Q: What does r2SCAN meta-GGA give for TiTaCu2Si4 (P4mm)?
A: The mean interband ε2 from 800 to 2500 nm is 26.

Task: estimate the r2SCAN meta-GGA result for Ca$_{2}$Zn$_{2}$Ge (No. 12).
Answer: mean interband ε2 from 800 to 2500 nm 26

Task: estimate the r2SCAN meta-GGA result for Nb$_{4}$GaC$_{2}$N (No. 187).
Answer: mean interband ε2 from 800 to 2500 nm 29

Q: What does r2SCAN meta-GGA give for rock-salt indium monoselenide (No. 225)?
A: The mean interband ε2 from 800 to 2500 nm is 0.00.

Task: estimate the r2SCAN meta-GGA result for Sc4Pd4Pt5 (I4/m).
Answer: mean interband ε2 from 800 to 2500 nm 35

Q: What does r2SCAN meta-GGA give for NbPdSn (No. 194)?
A: The mean interband ε2 from 800 to 2500 nm is 38.

Task: estimate the r2SCAN meta-GGA result for tetragonal copper manganese arsenide.
Answer: mean interband ε2 from 800 to 2500 nm 16

Q: What does r2SCAN meta-GGA give for Mg$_{8}$Au$_{2}$Ge (No. 71)?
A: The mean interband ε2 from 800 to 2500 nm is 38.

Q: What does r2SCAN meta-GGA give for Ba$_{2}$Ir$_{2}$Sn$_{2}$N (No. 12)?
A: The mean interband ε2 from 800 to 2500 nm is 15.

Task: estimate the r2SCAN meta-GGA result for Cu$_{3}$Ag (No. 12).
Answer: mean interband ε2 from 800 to 2500 nm 13

Task: estimate the r2SCAN meta-GGA result for PdCu$_{8}$ (No. 139).
Answer: mean interband ε2 from 800 to 2500 nm 31

Task: estimate the r2SCAN meta-GGA result for Sc$_{4}$Pd$_{15}$Sn (No. 123).
Answer: mean interband ε2 from 800 to 2500 nm 22

Task: estimate the r2SCAN meta-GGA result for La3Pd8Au (R3m).
Answer: mean interband ε2 from 800 to 2500 nm 35

Task: estimate the r2SCAN meta-GGA result for Ti5TaC6 (C2/m).
Answer: mean interband ε2 from 800 to 2500 nm 9.1

Q: What does r2SCAN meta-GGA give for Ni8Au (I4/mmm)?
A: The mean interband ε2 from 800 to 2500 nm is 37.

Task: estimate the r2SCAN meta-GGA result for HfZr4Zn3 (P4/mmm).
Answer: mean interband ε2 from 800 to 2500 nm 35

Q: What does r2SCAN meta-GGA give for PrPdIn$_{2}$ (No. 107)?
A: The mean interband ε2 from 800 to 2500 nm is 38.

Q: What does r2SCAN meta-GGA give for YSc$_{2}$Ru$_{3}$ (No. 123)?
A: The mean interband ε2 from 800 to 2500 nm is 11.

Task: estimate the r2SCAN meta-GGA result for Th$_{3}$B$_{2}$C$_{3}$ (No. 10).
Answer: mean interband ε2 from 800 to 2500 nm 20

Q: What does r2SCAN meta-GGA give for Rh$_{2}$ZrGe (No. 63)?
A: The mean interband ε2 from 800 to 2500 nm is 25.

Task: estimate the r2SCAN meta-GGA result for Ti$_{8}$CN$_{4}$ (No. 166).
Answer: mean interband ε2 from 800 to 2500 nm 35

Task: estimate the r2SCAN meta-GGA result for V$_{2}$AuGa (No. 123).
Answer: mean interband ε2 from 800 to 2500 nm 22

Q: What does r2SCAN meta-GGA give for La2Ni4AsP3 (P-4m2)?
A: The mean interband ε2 from 800 to 2500 nm is 31.

Q: What does r2SCAN meta-GGA give for Hf$_{4}$Ru$_{3}$Rh (No. 139)?
A: The mean interband ε2 from 800 to 2500 nm is 29.